Simulation summary

A Zn atom (bonded to 4 O; 3.76 Å from the defect) at an O vacancy holding one H (charge -1; as H on metal; the missing O was bonded to 1 In, 1 Ga and 2 Zn; nearest metals Zn at 1.5 Å, Ga at 1.7 Å, Zn at 2.0 Å, In at 2.6 Å and Ga at 3.5 Å) in amorphous InGaZnO_x (In/Ga/Zn molar ratio 1/3/6) was studied in HSE06 on r2SCAN geometries (remark: such values missed their lab check; a learned potential made the glass; metals trap two of the electrons, and in HSE06 such forms are almost never as stable as charge +1; the sign means little, as η is near 1), where its ⁶⁷Zn NQCC (C_Q) equals -13.5 MHz.